Computed values

When an O atom (bonded to 2 In and 2 Ga at 1.90 to 2.26 Å) in amorphous InGaZnO4 (quenched sample no. 8, free of defects) is calculated with HSE06 on r2SCAN geometries (remark: such values missed their lab check; a learned potential made the glass), the ¹⁷O quadrupolar coupling constant C_Q is 2.54 MHz.